| formula | symmetry | method | density of states within about 0.2 eV of the Fermi energy [states/eV per atom] |
|---|---|---|---|
| TiSe2 | R-3m | r2SCAN+rVV10 | 0.225 |
| TiNiGa | P-62m | SCAN | 0.531 |